Computed values

Q: What does r2SCAN+rVV10 give for a vacuum-separated ZrO2 (001) slab containing 6 cation layers and constructed from the monoclinic structure (space group P21/c) (2×1 cell, bare, doped with 2 Lu for Zr and 1 O vacancy per 54 Å² cell, dopants in the outermost cation layer) (remark: not checked against measurements)?
A: The E_sol(Lu), bixbyite Lu2O3 consumed, monoclinic ZrO2 released is 0.114 eV per Lu and the doping-induced change in the vacuum level difference (dopant-side surface minus opposite surface) is -0.88 eV.